PtPdSi (space group Amm2) / GGA-PBEsol / calculated energy band gap: 0.00 eV
lead(II) fluoride (space group P4₁2₁2), (001) surface plane, 12.1 Å film / HSE06@PBE / calculated energy band gap: 5.47 eV [measured: bulk PbF2 (phase not stated): band gap = 5.8 eV (300 K)]
ilmenite-type MgSnO3 (space group R-3), (11-20) surface, 7.9 Å film / HSE / calculated energy band gap: 2.88 eV [measured: MgSnO3 (phase not stated): optical gap = 3.38 eV (film, direct allowed, spray-deposited from 1:1 Mg:Sn solution, annealed at 500 C, Tauc plot)]
InAl₂As₂Sb (space group Imm2) / LDA / calculated energy band gap: 0.56 eV